Simulation summary

With r²SCAN, we obtain for InAlSe3 (R3m, rhombohedral) (remark: doubtful: it includes the strain energy of another functional's geometry) a formation energy of -0.82 eV/atom. With RPA@r²SCAN, we obtain for Ta2WAl (P4/mmm, tetragonal) a formation energy of -0.12 eV/atom. With PBEsol, we obtain for hafnium indium carbide (Hf2InC) (R-3m, rhombohedral) a formation energy of -0.75 eV/atom. Calculations on BaCuGe2 (Cmcm, orthorhombic) with r²SCAN yield a formation energy of -0.42 eV/atom. With LDA, we obtain for TiCdMg2 (P4/mmm, tetragonal) (remark: doubtful: it includes the strain energy of another functional's geometry) a formation energy of 0.02 eV/atom. Calculations on VCoSiGe (P21/m, monoclinic) (2 + 2 superlattice) with PET-OMat-S (machine-learned potential) yield a formation energy of -0.30 eV/atom. With LAK, we obtain for Al2AsP (P-6m2, hexagonal) (1 + 1 superlattice) a formation energy of -0.24 eV/atom. Calculations on La2Rh2B2CN (P4mm, tetragonal) (1 + 1 superlattice) with HSE06 (remark: doubtful: it includes the strain energy of another functional's geometry) yield a formation energy of -0.92 eV/atom. With rMS-RPBEl, we obtain for Sr2AlInSn3 (Cm, monoclinic) (1 + 1 superlattice) (remark: doubtful: it includes the strain energy of another functional's geometry) a formation energy of -0.39 eV/atom. Calculations on TiPdGe (Pnma, orthorhombic) with PBEsol yield a formation energy of -0.79 eV/atom. With HSE06, we obtain for Na2SrCaSb2 (P-4m2, tetragonal) (1 + 1 superlattice) a formation energy of -0.88 eV/atom. Calculations on MgFePt2 (Pmmm, orthorhombic) with LDA yield a formation energy of -0.42 eV/atom. With RPA@PBEsol, we obtain for CrMoCN (P-3m1) (remark: doubtful: it includes the strain energy of another functional's geometry) a formation energy of -0.22 eV/atom. With PET-MAD-S 1.6 (machine-learned potential), we obtain for BaCuBi (P63/mmc) a formation energy of -0.71 eV/atom. Calculations on LaYMgGa (P4mm) with PBEsol yield a formation energy of -0.35 eV/atom. Calculations on FeCoRuGe (F-43m, cubic) (1 + 1 superlattice) with RPA@PBEsol (remark: doubtful: it includes the strain energy of another functional's geometry) yield a formation energy of -0.19 eV/atom.